{"compound": "As dangling bond (back-bonded to two Ga and one Al) near the Al2O3/As-terminated GaAs(001) interface", "system": "1.0 Å into the GaAs from interface 2, the lower As-terminated (001) face of GaAs against Al2O3, total charge +1, reaction: As-H + H on an anion → bare As + H2", "method": "r2SCAN + transition-state theory with a kT/h prefactor", "remark": "one path at one site in one model; the bonds that change differ from those named; an end point may not be fully relaxed; more than one step, with one saddle converged; a lower spin state wasn't relaxed; not checked against measurements", "log10 kr (s⁻¹, ZPE-corrected, T = 125 °C)": -10.5, "log10 kr (s⁻¹, ZPE-corrected, T = 400 °C)": -0.7}